an O vacancy near the interface of amorphous SiO2 on amorphous InGaZnO4, 0.7 Å into the amorphous InGaZnO4 from interface 2, at a site bonded to 1 In + 1 Si + 1 Zn by DFT-r2SCAN (remark: one site in one model; a metastable level in HSE06; the glass itself may hold the carrier; the same calculation in HSE06 missed its lab check) -> transition level above valence band of amorphous InGaZnO4 (+1/0) 0.78 eV
nitrogen on the oxygen site near the interface of a-Al2O3 on a-InGaZnO4, a-InGaZnO4 side of interface 1, d = 0.2 Å by TASK (remark: one site in one model; a metastable level in HSE06; the same calculation in HSE06 missed its lab check) -> transition level above valence band of amorphous InGaZnO4 (0/-1) 1.25 eV